First-principles data

crystal & case & theory & remark & log10(equilibrium coverage) of the molecularly adsorbed species at 250 °C, as a fraction of sites and with reactions neglected \\
\hline
Si$_{0.5}$Ge$_{0.5}$(100)-(2×1) with the dangling bond of each dimer atom saturated by one Cl & (tert-butyl)phosphine adsorbed, 1.22 nm² periodic slab, gas held at 10 Pa & transition-state theory on rev-vdW-DF2//r2SCAN+rVV10 & not checked against measurements; a lower, reacted state exists; one random arrangement of the alloy & -11.5 \\
amorphous Si3N4 with 4.3 NH2 and 4.3 NH per nm², carrying the product of CoCp(CO)2 → Co(C5H5)(CO)* + CO & H2 adsorbed, 1.16 nm² cell, gas at 10 Pa & transition-state theory on HSE06-D3(BJ)//r2SCAN+rVV10 & not checked against measurements; one patch of a glass that a learned potential made; the precursor's own reaction is doubtful; the slab has a lower form & -7.9 \\
Cu (111), bare & bis(ethylcyclopentadienyl)ruthenium adsorbed on a full inhibitor layer of 1,2,4-triazole (bound by triazole → C2H2N3* + ½ H2; 5.4 per nm²), 1.48 nm² periodic slab, gas held at 10 Pa & transition-state theory on optB88-vdW//r2SCAN+rVV10 & not checked against measurements; with estimated vibrations & -4.7 \\
model Ru native oxide: disordered RuO$_2$ overlayer on Ru(0001), 3.8 OH per nm² & bis(cyclopentadienyl)cobalt adsorbed, 1.57 nm² periodic slab, gas held at 10 Pa & transition-state theory on r2SCAN+rVV10 & not checked against measurements; crowded by its periodic images; one patch of a glass that a learned potential made; the adsorbed molecule is an ion & 0.0 \\